Computed values

| Crystal | Space group | Case | Theory | Result |
|---|---|---|---|---|
| YCu2Sn2 | P4/nmm | - | HSE12s | average volume per atom 20.5 Å³ per atom |
| BaCu4P2 | R-3m | -3% biaxial strain in the (0001) plane | DFT-r2SCAN | DOS within ~0.2 eV of EF 0.285 states/eV per atom; ⟨σ∥⟩ (tension positive) -6.740 GPa |
| Y5ScPt3Pd3 | Imm2 | - | MACE-MPA-0 (machine-learned potential) | G_VRH 31.56 GPa; Hill Young's modulus EH 85.43 GPa; νH 0.353; longitudinal sound velocity vl (polycrystalline) 3.888 km/s; vt (polycrystal) 1.852 km/s; Debye temperature (elastic) 224.9 K |
| plutonium monoantimonide | Fm-3m, no. 225 | - | MACE-MPA-0 (machine-learned potential) | total-energy difference E − E_Pm-3m -25.03 meV per atom |